Simulation summary

alpha-bismuth niobate, (010) surface; band alignment in G0W0 (on r2SCAN's bands) (remark: about 2.0 eV less on a face of like energy); ΔE_c relative to GaAs (G0W0, most stable surface): 2.44 eV